First-principles data

With vdW-DF2, we obtain for Mo2Ta2S3Te5 [P3m1] a formation energy of -0.42 eV/atom.